Computed values

Formula	Space group	Case	Theory	Remark	Specific surface energy [J/m²]
VNiB3	Pmma	(113) surface, no spin	r2SCAN	-	2.01
Ba2Lu2Se5	Cmc21	(010) surface	r2SCAN	-	0.45
AgMg2AlSe4	I-42m	(102) surface	r²SCAN+rVV10	-	0.62
YZrRe3Ir	P63mc	(10-13) surface	r2SCAN	-	2.60
CuMg4O5	Pnnm, no. 58	(150) face	r²SCAN+U	-	0.99
full-Heusler Ru2VGa	-	(311) face	r2SCAN	-	3.06
NaSn2O3(OH)3	Cm, no. 8	(13-1) face	r²SCAN+rVV10	-	0.99
LiBiW2O8	P2/c, no. 13	(010) face	r2SCAN	-	0.24
MgZr3C2N2	I4/mmm, no. 139	(001) face	r2SCAN	-	1.41
LaAlBr6	P-1	(010) surface	r2SCAN	-	0.02
Zr30Ag5In12Ga	I422, no. 97	(101) face	r2SCAN	-	1.65
GeS2	I-42d	(101) surface	r2SCAN	-	0.55
Ti6AlGe	P-6m2	(20-21) surface	r2SCAN	-	2.00
LuCuZnSe3	R3m, no. 160	(10-11) face	r2SCAN	perhaps lowered by a distortion	0.63
Hf10Ge7	P-31m, no. 162	(0001) face	r2SCAN	-	1.80
ordered In0.625Ga0.375N	P-4, no. 81	(111) face	r2SCAN	may be polar	2.08
Cu6IrO8	Immm, no. 71	(101) face	r2SCAN	-	1.04
LaCu3	Immm	(150) surface	r²SCAN+rVV10	-	1.39
LiSr15(O2)16	Cm, no. 8	(22-1) face	r2SCAN	perhaps lowered by a distortion	0.57
cubic perovskite BaMoO3	Pm-3m	(110) surface	r2SCAN	-	1.40
In2Ga4S9	P-4n2, no. 118	(301) face	r²SCAN+rVV10	-	0.58
HfRe	Pm-3m, no. 221	(111) face	PBEsol	-	3.00
CsTaWN4	P-3m1, no. 164	(0001) face	r²SCAN+rVV10	-	0.19
LaCoGe2	Cmcm, no. 63	(001) face	r2SCAN	-	1.09
LiCuI2	I-42d, no. 122	(102) face	r²SCAN+rVV10	-	0.24
Ni8Ir18Sn	Immm	(310) surface, no spin	r2SCAN	-	2.45
Ag24OS7Br8	P-1	(001) surface	r2SCAN	perhaps lowered by a distortion	0.13
BaBeGeO4	P31c, no. 159	(0001) face	r2SCAN	may be polar	1.08
double perovskite Ba2CaMoO6	-	(110) face	r2SCAN	-	1.00
SrCaSiO4	P21/c, no. 14	(010) face	r2SCAN	-	0.90
MgZrSb2	R-3m, no. 166	(10-14) face	r²SCAN+rVV10	-	0.62
Cr2Mn2SiB4	Immm	(101) surface	r2SCAN	-	2.35